compound & system & functional & remark & result \\
\hline
O vacancy in a-InGaZnO4 & sample of 64 electron-trapping sites, Fermi energy at the conduction band edge & DD-PBE0 & a learned potential made the glass; not checked against measurements & share of sites most stable in charge state 0 78 %; share of sites most stable in charge state +2 22 % \\
O vacancy with two H inside, in amorphous InGaZnO (cation ratio In:Ga:Zn = 1:3:6) & sample of 8 electron-trapping sites, Fermi energy at the conduction band edge & DD-PBE0 & a learned potential made the glass; not checked against measurements & share of sites most stable in charge state 0 88 %; share of sites most stable in charge state +2 12 % \\
O vacancy with two H inside, in amorphous InGaZnO (cation ratio In:Ga:Zn = 1:2:1) & sample of 8 electron-trapping sites, Fermi energy at the conduction band edge & DD-PBE0 & a learned potential made the glass; not checked against measurements & share of sites most stable in charge state 0 50 %; share of sites most stable in charge state +2 50 % \\
oxygen vacancy in amorphous indium–gallium–zinc oxide (In:Ga:Zn atomic ratio 1:1:2) & sample of 32 electron-trapping sites, Fermi energy at the conduction band edge & DD-PBE0 & a learned potential made the glass; not checked against measurements & share of sites most stable in charge state 0 97 %; share of sites most stable in charge state +2 3 % \\
an O vacancy in amorphous In-Ga-Zn oxide (In:Ga:Zn = 3:1:1) & 31 sampled sites that can trap electrons, Fermi level at the conduction band minimum & DD-PBE0 & a learned potential made the glass; not checked against measurements & share of sites most stable in charge state 0 61 %; share of sites most stable in charge state +2 39 % \\
oxygen vacancy in amorphous indium–gallium–zinc oxide (In:Ga:Zn atomic ratio 5:1:6) & sample of 27 electron-trapping sites, Fermi energy at the conduction band edge & HISS & a learned potential made the glass; not checked against measurements & share of sites most stable in charge state 0 63 %; share of sites most stable in charge state +2 37 % \\
missing oxygen atom in amorphous In-Zn oxide with an In-to-Zn atomic ratio of 1:2 & sample of 26 electron-trapping sites, Fermi energy at the conduction band edge & DD-PBE0 & a learned potential made the glass; not checked against measurements & share of sites most stable in charge state 0 62 %; share of sites most stable in charge state +2 38 % \\
oxygen vacancy in amorphous indium–gallium–zinc oxide (In:Ga:Zn atomic ratio 2:1:2) & sample of 27 electron-trapping sites, Fermi energy at the conduction band edge & DD-PBE0 & a learned potential made the glass; not checked against measurements & share of sites most stable in charge state 0 52 %; share of sites most stable in charge state +2 48 % \\
V_O+2H complex in a-GaZnO (Ga:Zn = 1:2) & sample of 7 electron-trapping sites, Fermi energy at the conduction band edge & DD-PBE0 & a learned potential made the glass; not checked against measurements & share of sites most stable in charge state 0 100 % \\